First-principles data

bare Ru(0001) versus hydroxylated hexagonal La2O3(0001), with 10.0 OH per nm², initial uptake of tricarbonyl(trimethylenemethane)ruthenium with no inhibitor, precursor pressure at the surface 10 Pa by transition-state theory on rev-vdW-DF2//r2SCAN+rVV10 (no better than guessing on published processes) (remark: this method missed its lab check on sticking probabilities; first steps on ideal surfaces, not a film's selectivity; the limits are for a further step that takes 1 s or no time; the slab has a lower form; this approach missed its lab check on selectivity; uptake on Ru(0001) may be too high) -> lower bound on the base-10 logarithm of the uptake rate on Ru(0001) relative to La2O3 at 150 °C 6.0, lower bound on the base-10 logarithm of the uptake rate on Ru(0001) relative to La2O3 at 250 °C 5.9, lower bound on the base-10 logarithm of the uptake rate on Ru(0001) relative to La2O3 at 350 °C 5.8, upper limit of the log10 uptake-rate ratio Ru(0001)/La2O3 at 150 °C 7.7, upper limit of the log10 uptake-rate ratio Ru(0001)/La2O3 at 250 °C 9.9, upper limit of the log10 uptake-rate ratio Ru(0001)/La2O3 at 350 °C 11.3